Task: estimate the DFT-r2SCAN result for Zn2Sb2O7 in C2/m.
Answer: energy of formation -1.43 eV per atom